Computed values

- CaHf/a-ZrO₂: r2SCAN (remark: a learned potential made the glass) work function Φ of the detached electrode 2.97 eV, unrelaxed work of separation 3.39 J/m²
- Ti₃Lu/a-ZrO₂: r2SCAN (remark: a learned potential made the glass) work function Φ of the detached electrode 3.33 eV, unrelaxed work of separation 4.37 J/m²
- BiSr/a-HfO₂: r2SCAN (remark: a learned potential made the glass) work function Φ of the detached electrode 2.64 eV, unrelaxed work of separation 1.74 J/m²
- Co₃Cr/a-ZrO₂: r2SCAN (remark: a learned potential made the glass) work function Φ of the detached electrode 4.26 eV, unrelaxed work of separation 2.23 J/m²
- Pt₃V/a-Al₂O₃: r2SCAN (remark: a learned potential made the glass) work function Φ of the detached electrode 4.98 eV, unrelaxed work of separation 1.47 J/m²
- Zr₃Al/a-ZrO₂: r2SCAN (remark: a learned potential made the glass) work function Φ of the detached electrode 3.40 eV, unrelaxed work of separation 3.91 J/m²
- Sb₃Pt/a-ZrO₂: r2SCAN (remark: a learned potential made the glass) work function Φ of the detached electrode 4.47 eV, unrelaxed work of separation 0.281 J/m²
- PbSc/a-Al₂O₃: r2SCAN (remark: a learned potential made the glass) work function Φ of the detached electrode 3.16 eV, unrelaxed work of separation 1.86 J/m²